Calculated properties

At the vdW-DF2 level, a neutral Fe vacancy in FeBaSi₃ (I4mm) (25 atoms/cell) shows a density of states within about 0.4 eV of the Fermi level of 0.573 states/eV per atom.

According to DFT-PBEsol, a slab model of the (110) surface of CuAgLa₂ (around 8 angstroms thick, outermost silver swapped out for gold) (remark: doubtful) has a density of states within about 0.2 eV of the Fermi level of 1.099 states/eV per atom.

At the rev-vdW-DF2 level, the (110) facet of Ru₃NbGe₂ (P4/mmm) (6.3-Å-thick slab) shows a density of states within about 0.2 eV of the Fermi level of 0.521 states/eV per atom.

According to WC, the (010) facet of Bi₂ZnF₈ (C2/m) (11.0-Å-thick slab) (remark: doubtful: it includes the strain energy of another functional's geometry) has a surface energy of 0.5 J/m2.

At the DFT-PBEsol level, a neutral Ag vacancy in NbAu4Ag (P4/mmm) (24-atom cell, from the pure elements) shows a formation energy of 0.8 eV.

According to DFT (LDA), a (110) film of TiFe2Rh (about 8 Å thick) has a magnetic moment of 1.1 μB/atom.

At the PET-OMat-S (machine-learned potential) level, Mg2TeS5 (C2/c) shows a volume of 23 Å³/atom.

At the DFT-HSE06 level, a Sb-for-Se substitution in ZnCd₃S₂Se₂ (Cmm2) (1 in every 8 substituted) shows a calculated gap between filled and empty levels of 0.773 eV, a net spin moment of the cell of 1 μB and a largest spin moment on one atom of 0.278 μB.

According to LAK, the (111) surface of Rb2PdI6 (Fm-3m) (12.8 Å film) has an electron affinity of 5.3 eV.

At the DFT-HSE06 level, the (100) facet of Rh₃W (Pmmn) (10.8-Å-thick slab) shows a work function of 5.1 eV.

At the GAM level, YbZnPb (P63mc) (remark: 4f levels left out) shows a calculated band gap of 0.0 eV.

According to r²SCAN+SOC, the (0001) facet of CaSr₃Ba₃ (P6₃/m) (3.4-Å-thick slab) has a work function of 2.5 eV.

At the r²SCAN+rVV10 level, a Be-for-C substitution (site 2 of 2) in Y₂C₃N₆ (C2/m) (1 in every 9 substituted) (remark: doubtful) shows a net spin moment of the cell of 2 μB and a largest spin moment on one atom of 0.715 μB.

At the r²SCAN+D3(BJ)-ATM level, a neutral O vacancy (site 2 of 4) in Nb₂LuLaO₈ (P2) (24 atoms/cell) shows a calculated widest gap near the Fermi level of 2.429 eV and a calculated gap between filled and empty levels of 1.172 eV.

According to r²SCAN+SOC, an I-for-Se substitution in Pd₅Se₂ (P1̄) (1 in every 8 substituted) (remark: doubtful: it includes the strain energy of another functional's geometry) has a substitution energy of 1.2 eV.

At the N12-SX level, the (110) surface of Cu2SnS2Se (Cmc21) (5.8 Å film) shows an ionization potential of 5.5 eV.

At the DFT-HSE06 level, the (110) surface of CaMgAu2 (P4/mmm) (12.1 Å film) (remark: doubtful: it includes the strain energy of another functional's geometry) shows a surface energy of 0.7 J/m2.

At the HSEsol level, BiAgCsCl₆ (C2) shows a calculated band gap of 0.0 eV.

At the r²SCAN+D4 level, the (112̄0) facet of CsO₃Br (R3m) (9.7-Å-thick slab) shows an electron affinity of 2.1 eV.

According to DFT-r2SCAN, the (100) facet of Zr₂Sc₆O (C2/m) (11.6-Å-thick slab) has a surface energy of 1.4 J/m2.

At the r²SCAN+rVV10 level, a Sr-for-La substitution in CoLa₂CaO₆ (R3̄) (1 in every 8 substituted) shows a substitution energy of 2.4 eV.

According to r²SCAN+rVV10, the (010) facet of AlMnB (C2/m) (8.7-Å-thick slab) (remark: doubtful: it includes the strain energy of another functional's geometry) has a surface energy of 2.3 J/m2.

According to DFT-PBEsol, Ti₅Te₄ (I4/m) has a formation energy of -0.7 eV/atom.

At the DFT (LDA) level, Bi3PS3 (P21/m) (remark: doubtful: it includes the strain energy of another functional's geometry) shows a formation energy of -0.3 eV/atom.